Computed values

compound & symmetry & case & theory & Abbe number with spin-orbit coupling \\
\hline
HfSn2O6 & Pnnm & gap: HSE06, wavelength: 589, thickness: 500 & an independent-particle absorption spectrum with spin-orbit coupling (PBE, with HSE06's shift) & 38.4 \\
Li$_{2}$SrSnS$_{4}$ & I-42m, tetragonal & gap: HSE06, wavelength: 589, thickness: 500 & an independent-particle absorption spectrum with spin-orbit coupling (PBE, with HSE06's shift) & 16.9 \\